* a-Ta₂O₅ slab with 4.7 surface OH per nm², MoO2Cl2 adsorbed on a full inhibitor layer of butylphosphonic acid (bound by BuPO3H2 + OH* → PC4H10O3* + H2O; 4.7 per nm²), 1.27 nm² cell: rev-vdW-DF2//r²SCAN+rVV10 (remark: not checked against measurements; one patch of a glass that a learned potential made; the slab has a lower form) adsorption energy of the intact molecule, negative when bound -0.40 eV
* interstitial oxygen in a stack of amorphous ZrO₂ sandwiched between TiN(001) electrodes with 5.2 more O atoms per nm², 2.3 Å inside the electrode from interface 1, 8.6×10¹³ per cm²: PBEsol (remark: one site in one model; the defect moves or rebonds away from this site; includes a wider rearrangement of the stack; not checked against measurements) defect formation energy at the electrode Fermi level, referenced to O₂ molecules -0.42 eV
* O vacancy near the SiO₂/Si₀.₇₅Ge₀.₂₅(001) interface, with Si₀.₇₅Ge₀.₂₅ strained to Si, 4.5 Å into the amorphous SiO2 from interface 2, at a site bonded to 2 Si: TASK (remark: one site in one model; shallow levels aren't counted) q (E_VBM ≤ EF ≤ E_CBM, Si₀.₇₅Ge₀.₂₅) 0.00 e
* single Ni atom on S-deficient freestanding monolayer 1T-PtS₂, with a closest pair of S atoms removed from the top and bottom surfaces: rev-vdW-DF2 on r²SCAN+rVV10 geometries (remark: the same calculation in r2SCAN+rVV10 missed its lab check; the empty opening is metastable) binding energy at the most stable site, relative to the free atom (positive = bound) 4.52 eV, relative energy of the permeation transition state (reference: isolated atom) -3.30 eV, energy relative to an adatom on the pristine sheet at its deepest site -1.35 eV, energy at the top of the pass-through path measured from the adatom state on the pristine monolayer -0.13 eV